[HSE06] chalcopyrite GaSb0.5As0.5: theoretical least direct gap = 1.07 eV, theoretical band gap with spin-orbit coupling = 0.90 eV [expt.: GaSb0.5As0.5 (alloy, F-43m): band gap 0.81 eV]
[HSE06] Zn2As2O7 (space group P21/c): theoretical least direct gap = 4.49 eV, theoretical band gap with spin-orbit coupling = 4.22 eV